First-principles data

ωB97M-V//ωB97X-D3(BJ) run on gas-phase dissociative ionization e⁻ + Co(CO)2(NO)(CNMe) → Co(CO)2(CNMe)⁺ + NO + 2 e⁻, CNMe: methyl isocyanide (remark: not checked against measurements; far from the other functionals; spin-contaminated) finished: thermochemical threshold energy at 0 K = 7.46 eV
ωB97M-V//ωB97X-D3(BJ) run on reaction SiH(OSiH₃)(g) + e⁻ → SiH⁻(g) + SiH₃O(g) (remark: not checked against measurements) finished: thermochemical threshold energy at 0 K = 4.19 eV
PBE0-D3(BJ)//ωB97X-D3(BJ) run on gas-phase dissociative ionization e⁻ + GeCl3(OMe) → GeCl2(OMe)⁺ + Cl + 2 e⁻ (remark: not checked against measurements) finished: thermochemical threshold energy at 0 K = 11.87 eV
CCSD(T)//ωB97X-D3(BJ) run on the gas-phase ion-pair formation e⁻ + MgCl(SH) → Mg(SH)⁺ + Cl⁻ + e⁻ (remark: not checked against measurements) finished: thermochemical threshold energy at 0 K = 8.52 eV
ωB97M-V//ωB97X-D3(BJ) run on CF₂BrCF₂ + Br⁻ channel of DEA to gaseous CF₂BrCF₂Br, parent molecule: 1,2-dibromotetrafluoroethane (remark: not checked against measurements) finished: thermochemical threshold energy at 0 K = -0.41 eV
ωB97M-V//ωB97X-D3(BJ) run on gas-phase ion-pair formation e⁻ + SiCl2(NEt2) → SiCl2⁻ + NEt2⁺ (rearranged) + e⁻ (remark: not checked against measurements) finished: thermochemical threshold energy at 0 K = 6.11 eV
r²SCAN-D4//ωB97X-D3(BJ) run on the gas-phase dissociative ionization e⁻ + AlH(SiH3) → Al(SiH3) + H⁺ + 2 e⁻ (remark: not checked against measurements) finished: thermochemical threshold energy at 0 K = 16.02 eV
ωB97M-V//ωB97X-D3(BJ) run on the gas-phase ion-pair formation e⁻ + Pb(OH) → Pb⁺ + OH⁻ + e⁻ (remark: not checked against measurements) finished: thermochemical threshold energy at 0 K = 8.05 eV
ωB97M-V//ωB97X-D3(BJ) run on dissociative ionization of gaseous Y(SiH₃)Cl₂ to YCl₂⁺ + SiH₃ + 2e⁻ by electron impact (remark: not checked against measurements) finished: thermochemical threshold energy at 0 K = 9.07 eV
CCSD(T)//ωB97X-D3(BJ) run on the gas-phase dissociative ionization e⁻ + SeCl(NH2) → Se(NH2)⁺ + Cl + 2 e⁻ (remark: not checked against measurements) finished: thermochemical threshold energy at 0 K = 11.02 eV
ωB97M-V//ωB97X-D3(BJ) run on negative-ion formation pathway Ge(OH) + e⁻ → OH⁻ + Ge in the gas phase (remark: not checked against measurements; an atom's spin-orbit lowering may be too small) finished: thermochemical threshold energy at 0 K = 2.50 eV
ωB97M-V//ωB97X-D3(BJ) run on dissociative electron capture by SbO yielding Sb⁻ + O in the gas phase (remark: not checked against measurements) finished: thermochemical threshold energy at 0 K = 3.03 eV
ωB97M-V//ωB97X-D3(BJ) run on F⁻ formation from gaseous PdOF by electron-induced ion-pair dissociation, leaving PdO⁺ (remark: not checked against measurements) finished: thermochemical threshold energy at 0 K = 9.17 eV
r²SCAN-D4//ωB97X-D3(BJ) run on gas-phase dissociative electron attachment e⁻ + AlCl(NEtMe) → Al(NEtMe) + Cl⁻ (remark: not checked against measurements) finished: thermochemical threshold energy at 0 K = 0.07 eV
ωB97M-V//ωB97X-D3(BJ) run on the gas-phase dissociative electron attachment e⁻ + HfCl(OH) → Hf(OH) + Cl⁻ (remark: not checked against measurements; the spin-orbit correction may lower a closed shell slightly too much) finished: thermochemical threshold energy at 0 K = 1.62 eV
CCSD(T)//ωB97X-D3(BJ) run on gas-phase ion-pair formation e⁻ + MoCp → Mo⁺ + Cp⁻ + e⁻ (remark: not checked against measurements) finished: thermochemical threshold energy at 0 K = 7.63 eV